Simulation summary

According to DFT-r2SCAN, Mg2Cd4Te5S (Cm) has an average bond length from S to its 4 closest atoms of 2.544 angstrom and an average bond length from Te to its 4 closest atoms of 2.821 angstrom.
According to DFT-PBEsol, Cd6Te4SSe (Cm) has an average bond length from S to its 4 closest atoms of 2.573 angstrom and an average bond length from Te to its 4 closest atoms of 2.800 angstrom.
According to DFT-PBEsol, monoclinic Zn4Be2TeS2Se3 (Cm) has an average bond length from S to its 4 closest atoms of 2.256 angstrom and an average bond length from Te to its 4 closest atoms of 2.507 angstrom.
According to DFT-PBEsol, orthorhombic GeSc2SeTeS2 (Imm2) has an average bond length from S to its 4 closest atoms of 2.620 angstrom.
At the DFT-PBEsol level, MgCd2ZnTe2S2 (P1) shows an average bond length from S to its 4 closest atoms of 2.473 angstrom.
At the DFT-PBEsol level, monoclinic Al2In2SeS5 (C2) shows an average bond length from S to its 4 closest atoms of 2.537 angstrom and an average bond length from Se to its 4 closest atoms of 2.595 angstrom.
According to DFT-PBEsol, orthorhombic VCu3Se2S2 (Cmm2) has an average bond length from S to its 4 closest atoms of 2.244 angstrom.
At the DFT-PBE level, monoclinic Al2Li2SeS3 (Pm) shows an average bond length from S to its 4 closest atoms of 2.355 angstrom and an average bond length from Se to its 4 closest atoms of 2.564 angstrom.